Simulation summary

When barium strontium calcium sulfide (BaSr2CaS4) [Cmmm] (ε_biax = -3% in the (001) plane) is calculated with PBEsol+D3, the hole conductivity effective mass (directional harmonic mean) is 0.468 m_e, the E(ε) − E(0) is 16.87 meV atom⁻¹ and the mean in-plane stress σ∥ (positive = tensile) is -3.575 GPa.